With DFT-PBEsol, we obtain for Bi2RuTiO6 (R-3) (remark: doubtful: the gap is so narrow that the bands may be inverted) a directional harmonic mean hole mass ⟨1/mh*⟩⁻¹ of 1.557 mₑ.

With DFT-r2SCAN, we obtain for SnGe2Se2Te (P3m1) a directional harmonic mean hole mass ⟨1/mh*⟩⁻¹ of 0.112 mₑ.